Simulation summary

rhombohedral Zr-Cu-Ni-Ga compound ZrCu3NiGa [#160] | PET-OMat-S (machine-learned potential) (remark: doubtful: the cell and its end members may not have kept one structure) | energy of mixing from ZrNi4Ga and ZrCu4Ga in the F-43m structure -33.02 meV/atom